{"formula": "orthorhombic La₅FeAg₂", "sg": "Pbam", "xc": "hybrid DFT (HSE06)", "remark": "doubtful: it includes the strain energy of another functional's geometry", "ΔH_f [eV per atom]": 0.1}
{"formula": "monoclinic Ni₆Si₇Ge", "sg": "Pm", "xc": "PET-OMat-S (machine-learned potential)", "ΔH_f [eV per atom]": -0.3}